First-principles data

Formula, Symmetry, System, Method, Result, lab value
ZnPd5Se, "P4/mmm, no. 123", -, DFT (r2SCAN), density of states within about 0.4 eV of the Fermi energy 0.336 states/eV per atom, -
rocksalt InP, "Fm-3m, no. 225", -, BEEF-vdW, density of states within about 0.4 eV of the Fermi energy 0.482 states/eV per atom, -
Pt3ZrTeSe7, P3m1, "Br substituting for Se (site 7 of 7), 1 in 21", r²SCAN+D3(BJ)+SOC, density of states within about 0.4 eV of the Fermi energy 0.291 states/eV per atom, -
CdTe, P42/mnm, -, hybrid DFT (HSE06), computed minimum direct energy gap 1.639 eV, CdTe (F-43m): band gap 1.47 eV (direct)